Simulation summary

compound  space group  case  method  result
TaNb5P6  Amm2  -3% biaxial strain in the (100) plane  PET-MAD-S 1.6 (machine-learned potential)  strain energy per atom 25.45 meV atom⁻¹; mean in-plane stress (negative in compression) -8.944 GPa
LiNbO3-type magnesium titanate  -  +2.25% uniaxial strain along [1-100], other dimensions held  PBEsol  directionally averaged hole effective mass (harmonic mean) 1.982 m_0; strain energy per atom 4.897 meV atom⁻¹; uniaxial stress (+ tensile, − compressive) 6.715 GPa
Hf2Ge  I4/mcm, tetragonal  +1.6% biaxial strain in the (110) plane  SevenNet-l3i5 (machine-learned potential)  strain energy per atom 7.275 meV atom⁻¹; mean in-plane stress (negative in compression) 3.612 GPa
ReSnNb2Se8  Cm, monoclinic  +0.75% uniaxial strain along [010]  r2SCAN+rVV10  longest Se–neighbour distance in the first coordination sphere 2.734 Å; average strain perpendicular to the loading direction -0.234 %